Ca2HfBiO6 (C2/m) was studied in DFT-PBEsol (remark: doubtful: the average over energy may be far from the value at the Fermi level itself, and can even change the other way), where its density of states N(E) averaged over approximately E_F ± 0.4 eV equals 0.214 states/eV per atom.
Cl replacing P (Cl_P) in Y6SbP2Se3 (P-1) (on 1 of 6 sublattice sites) was studied in vdW-DF-C09, where its density of states N(E) averaged over approximately E_F ± 0.4 eV equals 0.365 states/eV per atom.
A neutral Mo-site vacancy (V_Mo) (site 1 of 2) in Mo2WTaS8 (Pm) (24-atom supercell) was studied in vdW-DF-cx, where its density of states N(E) averaged over approximately E_F ± 0.4 eV equals 0.435 states/eV per atom.
Ag2Au (P-62m) was studied in r²SCAN-L, where its density of states N(E) averaged over approximately E_F ± 0.4 eV equals 0.267 states/eV per atom.
MgLa2CoC (P4/mmm) was studied in r²SCAN-L, where its density of states N(E) averaged over approximately E_F ± 0.4 eV equals 0.695 states/eV per atom.
A neutral In-site vacancy (V_In) (4-fold site) in In7Co3 (Im-3m) (40-atom supercell) was studied in DFT-r2SCAN, where its density of states N(E) averaged over approximately E_F ± 0.4 eV equals 0.475 states/eV per atom, its electron spin polarization in an energy window around E_F equals -45.82 %, its net magnetic moment of the simulation cell (spin only) equals 14.85 Bohr magnetons and its largest atomic spin magnetic moment equals 1.614 Bohr magnetons.
Au replacing Al (Au_Al) in G-phase Al12Mn (with 2.08% gold) was studied in DFT-PBEsol, where its density of states N(E) averaged over approximately E_F ± 0.4 eV equals 0.322 states/eV per atom.
Within DFT (LDA), P substituting for C in Ti2C (R-3m) (1 in 12) is found to have a density of states N(E) averaged over approximately E_F ± 0.4 eV of 0.677 states/eV per atom.
A neutral Al-site vacancy (V_Al) (site 1 of 5) in Al5InP4Sb2 (P3m1) (48-atom supercell) was studied in DFT-PBEsol, where its density of states N(E) averaged over approximately E_F ± 0.4 eV equals 0.182 states/eV per atom.
Within DFT (LDA), a neutral Zn-site vacancy (V_Zn) in Zn4Ag8Ca (C2/m) (26-atom supercell) is found to have a density of states N(E) averaged over approximately E_F ± 0.4 eV of 0.327 states/eV per atom.
Within DFT-HSE06, Sn replacing Ta (Sn_Ta) in TaSi2 (P3112) (on 1 of 9 sublattice sites) is found to have a density of states N(E) averaged over approximately E_F ± 0.4 eV of 0.251 states/eV per atom.
Ba3Ca (C2/m) was studied in HISS, where its density of states N(E) averaged over approximately E_F ± 0.4 eV equals 1.390 states/eV per atom.
S replacing O (S_O) in IrSc3O (Cmcm) (on 1 of 6 sublattice sites) was studied in DFT-PBEsol, where its density of states N(E) averaged over approximately E_F ± 0.4 eV equals 0.766 states/eV per atom.
Within DFT-PBEsol, Cu replacing Mn (Cu_Mn) in L21 GaIr2Mn (on 1 of 8 sublattice sites) is found to have a density of states N(E) averaged over approximately E_F ± 0.4 eV of 0.598 states/eV per atom, an electron spin polarization in an energy window around E_F of 68.28 %, a net magnetic moment of the simulation cell (spin only) of 26.96 Bohr magnetons and a largest atomic spin magnetic moment of 3.338 Bohr magnetons.
Within HSE12, a neutral Y-site vacancy (V_Y) in Zn2AgY3Mg3 (P31m) (27-atom supercell) is found to have a density of states N(E) averaged over approximately E_F ± 0.4 eV of 0.555 states/eV per atom.
Within DFT-HSE06, Si replacing P (Si_P) in Cu3P (P63cm) (on 1 of 6 sublattice sites) is found to have a density of states N(E) averaged over approximately E_F ± 0.4 eV of 0.119 states/eV per atom.